Calculated properties

According to r²SCAN+rVV10, an unsupported (111) nanosheet comprising 5 cationic layers of orthorhombic Pca21-HfO2 (polar along c, each face carrying 4 H2O per 45 Å² cell, with 1 H⁺ fewer on the positive face and 1 more on the negative face) (remark: not checked against measurements) has a mean bond length in cation plane 1 from the P+ surface of 2.137 Å, a mean bond length in cation plane 2 from the P+ surface of 2.130 Å, a mean bond length in cation plane 3 from the P+ surface of 2.131 Å, a mean bond length in cation plane 4 from the P+ surface of 2.130 Å and a mean bond length in cation plane 5 from the P+ surface of 2.131 Å.
At the HSE06 ΔSCF on r²SCAN+rVV10 geometries level, an S atom (in HHfI2S; bonded to H and Hf; accepting an H bond from O) of the adsorbed product of the step O-HfI3* + H2S → O-HfI2(SH)* + HI (earlier: HfI4 binds at O-H and loses I as HI) on (101)-oriented α-cristobalite SiO2 with a single-silanol surface concentration of 4.9 × 10¹⁴ cm⁻² (at a coverage of 0.61/nm²) (remark: not checked against measurements; the product may have lower forms) shows a S 2p3/2 chemical shift referenced to the sulfur atom bonded to 2 H in the free H2S molecule of -2.26 eV.
At the PBEsol on HSE06 geometries level, interstitial F next to interstitial H in InGaZnO4 (P2/m) (Ga and Zn ordered in rows, charge +1, spin 1/2, about C1 symmetry, nucleus: Ga with 5 O at 1.88 to 2.07 Å, 1.91 Å from the atom with the most spin) (remark: a lower, rearranged state exists) shows a C_Q(⁶⁹Ga) of 11.2 MHz and a net spin within the atom's Voronoi cell of -0.007 electrons.
According to PBEsol + Kubo-Greenwood, randomly distributed C interstitials in copper (Cu) (Fm-3m) (concentration of 2.9 per 100 host sites, no thermal vibrations, isotropic average) (remark: not checked against measurements) has a residual electrical resistivity of 21.4 uOhm cm and a concentration-normalised residual resistivity of the defects of 7.4 μΩ cm per % of sites.